BaZrAs2O8 (space group C2/m), Sr substituting for Ba, 1 in 4
functional: hybrid DFT (HSE06)
computed max. energy gap near EF: 5.707 eV
computed E_LUMO − E_HOMO: 5.707 eV

tetragonal BaSr₂AlO₄F (space group I4/mcm)
functional: mBJ
computed max. energy gap near EF: 6.019 eV
computed E_LUMO − E_HOMO: 6.019 eV

AgInSiSe4 (space group I-4), Cd substituting for Ag, 12.5% Cd
functional: DFT (r2SCAN)
computed max. energy gap near EF: 1.589 eV
computed E_LUMO − E_HOMO: 0.000 eV

Cu2ZnSnS4 (space group Pmn21)
functional: GW (G₀W₀@r2SCAN)
remark: doubtful
computed max. energy gap near EF: 0.487 eV

Cd2Zn3Te5 (space group Cm)
functional: HISS
computed max. energy gap near EF: 2.190 eV
computed E_LUMO − E_HOMO: 2.190 eV
observed: Cd0.4Zn0.6Te (alloy, zinc blende, F-43m): optical gap 1.7 eV (film, direct; thermally evaporated, annealed at 400 C in Ar, UV-VIS-NIR spectroscopy)

orthorhombic Cu₂HgSiS₄ (space group Pmn2₁), Sb-on-Cu substitution (Sb_Cu), 1 in 8
functional: hybrid DFT (HSE06)
computed max. energy gap near EF: 1.345 eV
computed E_LUMO − E_HOMO: 1.345 eV

rhombohedral Ba₂LuBiO₆ (space group R3̄), Zr-on-Bi substitution (Zr_Bi), 1 in 4
functional: DFT (PBEsol)
computed max. energy gap near EF: 1.742 eV
computed E_LUMO − E_HOMO: 0.000 eV

tetragonal GeSe₂ (space group I4̄2d), Pb-on-Ge substitution (Pb_Ge), 1 in 10
functional: r2SCAN+rVV10
computed max. energy gap near EF: 1.178 eV
computed E_LUMO − E_HOMO: 1.178 eV
observed: undoped GeSe2 (amorphous): optical gap 2.2 eV (optical absorption)